Calculated properties

According to r2SCAN+U, KFe2Al3Si2O10(OH)2 [P1] has a Neel temperature of 15 K, a mean-field critical temperature of 37 K, a T_CW of 12 K, a magnon bandwidth W of 7.7 meV and a fastest spin-wave speed of 1.4 km s⁻¹.
According to r2SCAN, Cs3CrH6 [Fm-3m] has a Neel temperature of 4.3 K, a mean-field critical temperature of 5.8 K, a T_CW of -7.3 K and a magnon bandwidth W of 1.1 meV.